Computed values

DFT-PBEsol predicts that Cr2Sr3C8 (R-3m, rhombohedral) has a volume of 14.2 Å³ per atom.